Simulation summary

(-111) face of monoclinic-phase HfO2 hydroxylated to 2.3 terminal and 2.3 bridging OH nm⁻² with 2.3 coadsorbed H2O nm⁻², Ta atom (in C8H24N4Ta; bonded to 4 N, and to 2 O of the surface) of the adsorbed product of the step O-H* + Ta(NMe2)5 → O-Ta(NMe2)4* + HNMe2, coverage 0.76 per nm²; r²SCAN+rVV10 (remark: the product may have lower forms); shortest Ta–N bond length 2.02 Å; largest bond length d(Ta–N) 2.30 Å; min. Ta-O bond length (to surface) 1.90 Å; Ta-O bond length to surface (max) 2.17 Å; height above the topmost non-hydrogen atom of the adsorbate-free surface 0.8 Å
TaN(100) (cubic, clean, distorted), surface Ta atom (bonded to 5 N, and to F of the adsorbate; 0.5 Å below the adsorbate-free surface's top heavy atom) beside adsorbed atomic F, coverage 0.65 per nm²; r²SCAN+rVV10 (remark: the thin slab distorts; the surface is metastable, as it has a lower form); shortest Ta–N bond length 2.19 Å; largest bond length d(Ta–N) 2.34 Å; tantalum–fluorine bond distance to the adsorbate 1.91 Å